According to HSEsol, the (101̄0) face of CaPd₄Ga₂Al (space group R3̄m) (film thickness 6.2 Å) (remark: doubtful: it includes the strain energy of another functional's geometry) has an E_surf of 1.42 J m⁻².
At the GGA-PBEsol level, the (112̄0) face of PdAg (space group P6̄m2) (film thickness 7.0 Å) shows an E_surf of 1.57 J m⁻².
At the r²SCAN+SOC level, the (001) surface of Ta4NbC5 (space group I4/m) (6.7 Å film) (remark: doubtful: it includes the strain energy of another functional's geometry) shows an E_surf of 1.62 J m⁻².
At the GGA-PBEsol level, the (100) face of ferric arsenate (space group Pmn2₁) (film thickness 5.8 Å) (remark: not the ground state) shows an E_surf of 0.56 J m⁻².
According to EAM (force field), the (110) face of WPd₅Cu₄ (space group P4/mmm) (film thickness 7.9 Å) has an E_surf of 1.71 J m⁻².
According to r²SCAN+rVV10+SOC, the (010) face of W₇Ag (space group Cmmm) (film thickness 8.9 Å) (remark: doubtful: it includes the strain energy of another functional's geometry) has an E_surf of 3.45 J m⁻².
At the Stillinger-Weber (force field) level, the (010) face of zinc selenide (space group Pmmn) (film thickness 6.1 Å) shows an E_surf of 0.36 J m⁻². As measured, ZnSe (F-43m) has a surface energy of 0.6 J/m² ((110) face, fracture energy, fracture experiments).
According to r²SCAN+SOC, the (110) surface of AuAgCu2 (space group Pmmm) (4.4 Å film) has an E_surf of 1.14 J m⁻².
According to PET-OMAD-S (machine-learned potential), the (11-20) surface of SnHgS2 (space group P-3m1) (9.1 Å film) has an E_surf of 0.42 J m⁻².
At the r²SCAN level, the (112̄0) face of NbInS₂ (space group P6̄m2) (film thickness 4.9 Å) shows an E_surf of 1.13 J m⁻².
According to HSE, the (110) surface of TaNb4Mo5 (space group P4/mmm) (6.8 Å film) (remark: doubtful: it includes the strain energy of another functional's geometry) has an E_surf of 3.04 J m⁻².
According to r²SCAN, the (101) face of CsRh₂As₂ (space group I4/mmm) (film thickness 3.8 Å) has an E_surf of 0.91 J m⁻².
According to r²SCAN, the (010) face of Na₃BiO₄ (space group P2/c) (film thickness 13.4 Å) has an E_surf of 0.71 J m⁻².
According to HISS, the (010) surface of Sc2IrCoGa4 (space group Amm2) (8.1 Å film) (remark: doubtful: it includes the strain energy of another functional's geometry) has an E_surf of 1.81 J m⁻².
According to HSE, the (110) face of LuCrO₄ (space group I4₁/amd) (film thickness 4.9 Å) (remark: doubtful: it includes the strain energy of another functional's geometry) has an E_surf of 0.67 J m⁻².
According to HSE, the (112̄0) face of V₂CGe (space group P6₃/mmc) (film thickness 5.9 Å) (remark: doubtful: it includes the strain energy of another functional's geometry) has an E_surf of 2.61 J m⁻².
According to DFT-LDA, the (100) face of Cs₂Te₃ (space group Immm) (film thickness 8.8 Å) (remark: doubtful: it includes the strain energy of another functional's geometry) has an E_surf of 0.27 J m⁻².
At the HSE level, the (100) face of LaRu₂GeN (space group Cmcm) (film thickness 7.9 Å) (remark: doubtful: it includes the strain energy of another functional's geometry) shows an E_surf of 1.78 J m⁻².
According to r²SCAN+rVV10, the (112̄0) face of SrNi₂F₆ (space group P3̄1m) (film thickness 7.8 Å) (remark: doubtful: it includes the strain energy of another functional's geometry) has an E_surf of 0.85 J m⁻².
At the HSE level, the (110) face of MgYPdAu (space group F4̄3m) (film thickness 7.2 Å) (remark: doubtful: it includes the strain energy of another functional's geometry) shows an E_surf of 0.99 J m⁻².
At the r²SCAN level, the (010) face of LaTaN₂O (space group P2₁/m) (film thickness 7.8 Å) shows an E_surf of 1.04 J m⁻².
According to MACE-MPA-0 (machine-learned potential), the (112̄0) face of HgZn₂S₂Se (space group R3m) (film thickness 5.9 Å) has an E_surf of 0.20 J m⁻².
According to BLYP+D3(BJ), the (110) surface of MgCdTe2 (space group Pmc21) (7.9 Å film) (remark: doubtful: it includes the strain energy of another functional's geometry) has an E_surf of 0.50 J m⁻².
At the GGA-PBEsol level, the (110) surface of Ba8Mg (space group I4/mmm) (10.1 Å film) shows an E_surf of 0.39 J m⁻².